First-principles data

With r2SCAN ΔSCF, we obtain for a Ga atom (neighbours O at 1.83, 1.87, 1.89 and 1.91 Å; nearest metal In at 2.79 Å; 3.52 Å from the defect) at interstitial H (charge +1; as a hydroxyl; nearest metals In at 2.7 Å, Zn at 2.8 Å, In at 2.8 Å, In at 3.1 Å and In at 3.1 Å) in a-InGaZnO<sub>4</sub> (cooling rate 270 K/ps) (remark: not checked against measurements; a learned potential made the glass; includes a lasting rearrangement of the glass; without the cell's charged background, about 0.2 eV higher per unit of positive charge) a core-level Ga 2p binding-energy shift (relative to its element's mean in the defect-free film) of 0.60 eV.